formula	case	functional	remark	defect level (0/-2) above E$_{V}$ of a-Al$_{2}$O$_{3}$ [eV]	depth of the (0/-2) defect level below the conduction band edge of amorphous Al$_{2}$O$_{3}$ [eV]	defect level (0/-2) above E$_{V}$ of a-SiO$_{2}$ [eV]	depth of the (0/-2) defect level below the conduction band edge of amorphous SiO$_{2}$ [eV]
interstitial O near the interface of amorphous Al2O3 on amorphous SiO2	3.4 Å into the amorphous Al2O3 from interface 1, bonded to 1 O + 1 Si at charge +1, bonded to 2 Si at charge -2	hybrid DFT (HSE06)	one site in one model; includes a wider rearrangement of the stack; the defect moves or rebonds away from this site; not converged with the cell's size; an unsure charge correction; this method missed its lab check	1.51	3.92	2.04	5.44